{"formula": "Co7NiSi16", "sg": "Fm-3m", "xc": "r2SCAN", "shear modulus G [GPa]": 82, "Young's modulus of elasticity [GPa]": 217}
{"formula": "LiNb3O8 (lithium triniobate)", "sg": "P21/c", "xc": "r2SCAN", "shear modulus G [GPa]": 61, "Young's modulus of elasticity [GPa]": 154}
{"formula": "MgNi4Al8", "sg": "I4/mmm", "xc": "r2SCAN", "shear modulus G [GPa]": 76, "Young's modulus of elasticity [GPa]": 192}
{"formula": "CuGeAsTe", "sg": "Pmn21", "xc": "r2SCAN", "shear modulus G [GPa]": 30, "Young's modulus of elasticity [GPa]": 78}